{"compound": "amorphous InGa3Zn2O8 with an amorphous HfO2 overlayer", "system": "In atom (bonded to 5 O at 2.04 to 2.19 Å; 3.1 Å from the defect's centre; 3.4 Å into the amorphous InGa3Zn2O8 from the interface) at C on O's site with added H (charge +4; spin moment 1 μB; 1.0 Å into the amorphous InGa3Zn2O8 from the interface) in a stack", "method": "PBEsol ΔSCF on HSE06 geometries", "remark": "atoms' shifts narrowly missed their lab check; one small model of the interface; includes a wider rearrangement of the stack; atoms move off their sites; a lower structure may be missing", "contribution of initial-state effects to the indium 3d XPS shift compared with the same atom without the defect [eV]": 0.67, "screening part of the defect-induced In 3d core-level shift (same atom, with vs. without the defect) [eV]": -0.12}